DFT results

At the r²SCAN+rVV10 level, wurtzite-structure AlN containing 2.08 at.% lithium and 4.17 at.% silicon relative to total cations (no applied stress, one SQS realization with cell contents Al₄₅Si₂LiN₄₈) shows a volume per cation of 20.65 Å^3, a c/a lattice parameter ratio of 1.602 and an average internal structural parameter u of 0.3818.
At the r²SCAN+rVV10 level, polar orthorhombic (Pca21) ZrO₂ with Ce on 6.25% of the cation sites (film orientation (111), biaxial strain -3%, one Zr₃₀Ce₂O₆₄ SQS, switching path: uniform, polar ↔ spacer layer swap) shows a volume per cation at the transition state of 33.73 Å^3 and a calculated band gap Eg (at the transition state) of 2.57 eV.
At the r²SCAN+rVV10 level, wurtzite AlN with In on 12.5% of the cation sites and Y on 12.5% of the cation sites (stress-free, one quasi-random Al36In6Y6N48 cell) shows a volume per cation of 23.44 Å^3, a c/a lattice parameter ratio of 1.587 and an average internal structural parameter u of 0.3846.
According to r²SCAN+rVV10, antipolar orthorhombic (Pbca) ZrO2 with Ga on 6.25% of the cation sites and compensating vacancies on 1.56% of the O sites (stress-free, one quasi-random Zr30Ga2O63 cell) has a volume per cation of 33.44 Å^3.
According to r²SCAN+rVV10, polar orthorhombic (Pca2_1) ZrO₂, La on 6.25% of cation sites, Si on 3.12% of cation sites, compensating O vacancies on 1.56% of O sites (no applied stress, one SQS realization with cell contents Zr₂₉La₂SiO₆₃) has a volume per cation of 34.59 Å^3 and a d_polar, anion average, referenced to fluorite sites of 0.222 angstrom.
According to r²SCAN+rVV10, Si,Sn-codoped polar orthorhombic HfO₂ (Pca2₁) with 3.12% Si and 3.12% Sn on the cation sites (no applied stress, one SQS realization with cell contents Hf₃₀SiSnO₆₄) has a volume per cation of 33.04 Å^3 and a d_polar, anion average, referenced to fluorite sites of 0.254 angstrom.
At the r²SCAN+rVV10 level, La-doped polar orthorhombic Hf₀.₅Zr₀.₅O₂ (Pca2₁) with La on 12.5% of cation sites and charge-compensating vacancies on 3.12% of O sites ((111) film, εxx = εyy = 0%, single SQS cell (Hf₁₄Zr₁₄La₄O₆₂)) shows a volume per cation of 34.94 Å^3, a d_polar, anion average, referenced to fluorite sites of 0.220 angstrom and a σin-plane, mean (+ tensile, − compressive) of 0.7 GPa.
According to r²SCAN+rVV10, Ca-doped polar orthorhombic HfO₂ (Pca2₁) with Ca on 3.12% of cation sites and charge-compensating vacancies on 1.56% of O sites ((111) layer under equibiaxial strain of +1%, one Hf₃₁CaO₆₃ special quasi-random cell, domain-wall-free polarization reversal through the tetragonal phase) (remark: the tetragonal structure is no minimum here, so the path may pass by others) has a volume per cation at the transition state of 33.39 Å^3 and a calculated band gap Eg (at the transition state) of 4.56 eV.
According to r²SCAN+rVV10, tetragonal (P42/nmc) ZrO2 with Y on 6.25% of the cation sites, Ti on 3.12% of the cation sites and compensating vacancies on 1.56% of the O sites (stress-free, one quasi-random Zr29Y2TiO63 cell) has a volume per cation of 33.61 Å^3.
According to r²SCAN+rVV10, a Pbcn-phase HfO₂ supercell with substitutional doping of 6.25 La per 100 cations and 3.12 F per 100 anions (no applied stress, one SQS realization with cell contents Hf₃₀La₂O₆₂F₂) has a volume per cation of 37.15 Å^3.
According to r²SCAN+rVV10, tetragonal P42/nmc ZrO₂ with Al substituting 6.25% of the cation sites and charge-compensating vacancies on 1.56% of the O sites (coherent with the (111) plane of the polar phase at -3% biaxial strain, in its own most stable orientation, one SQS supercell (Zr₃₀Al₂O₆₃)) has a volume per cation of 33.25 Å^3 and a σin-plane, mean (+ tensile, − compressive) of -2.6 GPa.
According to r²SCAN+rVV10, AlN:Sc (27.1 cat%), layered hexagonal structure with the layers fixed flat (on a wurtzite-phase (0001) template at 0% epitaxial strain, single quasirandom Al₃₅Sc₁₃N₄₈ supercell) has a volume per cation of 20.17 Å^3, a c/a lattice parameter ratio of 1.384 and a σin-plane, mean (+ tensile, − compressive) of -28.1 GPa.
According to r²SCAN+rVV10, wurtzite-structure AlN containing 16.7 at.% calcium and 16.7 at.% hafnium relative to total cations ((0001) film, εxx = εyy = +1%, single SQS cell (Al₃₂Ca₈Hf₈N₄₈)) has a volume per cation of 24.44 Å^3, a c/a lattice parameter ratio of 1.527, an average internal structural parameter u of 0.3945 and a σin-plane, mean (+ tensile, − compressive) of 2.8 GPa.
At the r²SCAN+rVV10 level, polar orthorhombic (Pca2_1) ZrO₂, Al on 6.25% of cation sites, Ge on 3.12% of cation sites, compensating O vacancies on 1.56% of O sites (no applied stress, one SQS realization with cell contents Zr₂₉Al₂GeO₆₃) (remark: the polar phase is strongly distorted) shows a volume per cation of 33.48 Å^3 and a d_polar, anion average, referenced to fluorite sites of 0.194 angstrom.
At the r²SCAN+rVV10 level, Pbca-HfO₂ (antipolar orthorhombic polymorph) (lattice-matched to the polar phase's (101) plane under +1% biaxial strain, in its own preferred orientation by energy) shows a volume per cation of 33.31 Å^3 and a σin-plane, mean (+ tensile, − compressive) of 4.6 GPa.
At the r²SCAN+rVV10 level, P21/c Hf₀.₅Zr₀.₅O₂ with 6.25% of the cations replaced by La, charge-balanced by O vacancies at 1.56% site concentration (coherent with the (001) plane of the polar phase at 0% biaxial strain, in its own most stable orientation, one SQS supercell (Hf₁₅Zr₁₅La₂O₆₃)) shows a volume per cation of 34.92 Å^3 and a σin-plane, mean (+ tensile, − compressive) of -0.8 GPa.